Al2CrNb3C2 (P3m1)
functional: PBEsol+DMFT
largest lasting magnetic moment of any d shell in the paramagnetic regime: 0.385 μB
largest equal-time local magnetic moment of any d shell: 1.991 μB

AgPt9V2 (P4/mmm), neutral missing Pt atom (site 3 of 4), 24 atoms/cell
functional: PBEsol+DMFT
largest lasting magnetic moment of any d shell in the paramagnetic regime: 0.794 μB
largest equal-time local magnetic moment of any d shell: 2.005 μB

Mn3GaVSe8 (R3m)
functional: PBEsol+DMFT
largest lasting magnetic moment of any d shell in the paramagnetic regime: 3.598 μB
largest equal-time local magnetic moment of any d shell: 3.772 μB

VP4 (vanadium tetraphosphide) (C2/c), (001) slab, thickness t = 10.8 Å
functional: PBEsol+DMFT
largest lasting magnetic moment of any d shell in the paramagnetic regime: 1.045 μB
largest equal-time local magnetic moment of any d shell: 2.108 μB
quasiparticle mass enhancement factor m*/mb: 1.960

Ru6TiTa (Pmm2)
functional: PBEsol+DMFT
largest lasting magnetic moment of any d shell in the paramagnetic regime: 0.116 μB
largest equal-time local magnetic moment of any d shell: 1.562 μB
quasiparticle mass enhancement factor m*/mb: 1.166

Ni3Mg2As (P6_3/mmc), (10-10) slab, thickness t = 4.3 Å
functional: PBEsol+DMFT
largest lasting magnetic moment of any d shell in the paramagnetic regime: 0.153 μB
largest equal-time local magnetic moment of any d shell: 0.943 μB
quasiparticle mass enhancement factor m*/mb: 1.393

CoTa2Ti2 (I4/mmm), neutral Co-on-Ta antisite defect, 25 atoms/cell
functional: PBEsol+DMFT
largest lasting magnetic moment of any d shell in the paramagnetic regime: 0.291 μB
largest equal-time local magnetic moment of any d shell: 1.625 μB

8H-SiC (P63mc), Fe substituting for Si (site 1 of 4), 3.12% Fe
functional: PBEsol+DMFT
largest lasting magnetic moment of any d shell in the paramagnetic regime: 0.108 μB
largest equal-time local magnetic moment of any d shell: 1.520 μB

Cr2Ti3Hf2N7 (R3m)
functional: PBEsol+DMFT
largest lasting magnetic moment of any d shell in the paramagnetic regime: 2.019 μB
largest equal-time local magnetic moment of any d shell: 2.513 μB

Al4Au5RhFe2 (I4/mmm)
functional: PBEsol+DMFT
largest lasting magnetic moment of any d shell in the paramagnetic regime: 2.580 μB
largest equal-time local magnetic moment of any d shell: 2.737 μB

Co5RhRu2 (P3m1)
functional: PBEsol+DMFT
largest lasting magnetic moment of any d shell in the paramagnetic regime: 0.870 μB
largest equal-time local magnetic moment of any d shell: 1.678 μB

MnCsAs (P4/nmm), neutral Mn-on-As antisite defect, 24 atoms/cell
functional: PBEsol+DMFT
largest lasting magnetic moment of any d shell in the paramagnetic regime: 3.748 μB
largest equal-time local magnetic moment of any d shell: 3.854 μB

Cr2FeSe4 (C2/m), (010) slab, thickness t = 5.4 Å
functional: PBEsol+DMFT
largest lasting magnetic moment of any d shell in the paramagnetic regime: 3.414 μB
largest equal-time local magnetic moment of any d shell: 3.625 μB

CoTi3Zr3Se2 (P31m), neutral missing Se atom, 27 atoms/cell
functional: PBEsol+DMFT
largest lasting magnetic moment of any d shell in the paramagnetic regime: 0.204 μB
largest equal-time local magnetic moment of any d shell: 1.639 μB

Cr2FeTe4 (C2/m)
functional: PBEsol+DMFT
largest lasting magnetic moment of any d shell in the paramagnetic regime: 3.227 μB
largest equal-time local magnetic moment of any d shell: 3.484 μB

V5P3 (P63/mcm)
functional: PBEsol+DMFT
largest lasting magnetic moment of any d shell in the paramagnetic regime: 0.319 μB
largest equal-time local magnetic moment of any d shell: 1.909 μB